Simulation summary

A neutral aluminum-on-nickel antisite defect in NbRuNiAl (space group I-4m2, tetragonal) (supercell size: 32 atoms, reference: pure elements) was studied in r2SCAN+rVV10, where its formation energy equals 0.21 eV.